Simulation summary

MgCdAgInS4 (Cm), +1.8% shear strain between [001] and [010]; DFT-r2SCAN; theoretical minimum direct energy gap 0.847 eV
LaAg3Sb2 (P-3m1), +2.25% shear strain between [1-100] and [11-20]; DFT-r2SCAN (remark: doubtful: the gap is so narrow that the bands may be crossed or inverted); theoretical minimum direct energy gap 0.623 eV